Simulation summary

With r²SCAN with a full core hole, we obtain for an O atom (neighbours Ga at 1.82 Å (which has 4 O), Zn at 1.93 Å (4 O), Ga at 1.93 Å (4 O); 2.91 Å from the defect) at an O vacancy (charge 0; the missing O was bonded to 2 In and 1 Ga; nearest metals Ga at 1.5 Å, In at 1.7 Å, In at 2.2 Å, Ga at 3.3 Å and Ga at 3.5 Å) in amorphous In-Ga-Zn oxide (In:Ga:Zn = 1:1:2) (1 eV broadening, energy scale calibrated to ZnO's measured peak) (remark: such values missed their lab check; a learned potential made the glass) an onset energy of the oxygen K-edge NEXAFS spectrum at the 0.25 Mb level of 532.14 eV, an O K-edge XAS centroid (528–548 eV) of 538.84 eV, an O K-edge XAS peak position (1st of 2 peaks) of 536.1 eV and an energy of the 2nd of 2 peaks in the O K-edge XANES of 541.9 eV.